Simulation summary

formula & case & theory & remark & electromechanical coupling coefficient k_t² [%] \\
\hline
Zn and Ti co-doped wurtzite AlN (8.33% and 8.33% of cation sites, respectively) & (0001) epitaxial film, +1% biaxial strain, alloy modeled by one Al$_{40}$Zn$_4$Ti$_4$N$_{48}$ SQS & DFT (PBEsol) & the same calculation in r2SCAN+rVV10 missed its lab check & 12.3 \\
Mg and Ti co-doped wurtzite Al$_{0.75}$Sc$_{0.25}$N (8.33% and 8.33% of cation sites, respectively) & zero stress, one Al$_{28}$Sc$_{12}$Ti$_4$Mg$_4$N$_{48}$ special quasirandom structure (SQS) & DFT (PBEsol) & the same calculation in r2SCAN+rVV10 missed its lab check & 25.5 \\
Ca and Si co-doped wurtzite AlN (8.33% and 8.33% of cation sites, respectively) & zero stress, one Al$_{40}$Ca$_4$Si$_4$N$_{48}$ special quasirandom structure (SQS) & DFT (r2SCAN) & the same calculation in r2SCAN+rVV10 missed its lab check & 6.8 \\
Ca and Si co-doped wurtzite AlN (16.7% and 16.7% of cation sites, respectively) & (0001) epitaxial film, +2% biaxial strain, alloy modeled by one Al$_{32}$Ca$_8$Si$_8$N$_{48}$ SQS & DFT (PBEsol) & the same calculation in r2SCAN+rVV10 missed its lab check & 9.6 \\
Ca and Ti co-doped wurtzite AlN (8.33% and 8.33% of cation sites, respectively) & (0001) epitaxial film, 0% biaxial strain, alloy modeled by one Al$_{40}$Ca$_4$Ti$_4$N$_{48}$ SQS & DFT (r2SCAN) & the same calculation in r2SCAN+rVV10 missed its lab check & 8.1 \\
wurtzite Al0.67Sc0.33N with B on 8.33% of the cation sites & stress-free, one quasi-random Al28Sc16B4N48 cell & DFT (PBEsol) & the same calculation in r2SCAN+rVV10 missed its lab check & 16.5 \\
Zn and Si co-doped wurtzite Al$_{0.67}$Sc$_{0.33}$N (2.08% and 2.08% of cation sites, respectively) & zero stress, one Al$_{30}$Sc$_{16}$SiZnN$_{48}$ special quasirandom structure (SQS) & hybrid DFT (HSE06) & the same calculation in r2SCAN+rVV10 missed its lab check & 21.1 \\
wurtzite-phase ZnO & variable-cell relaxation to zero stress & DFT (PBEsol) & not checked against measurements & 6.9 \\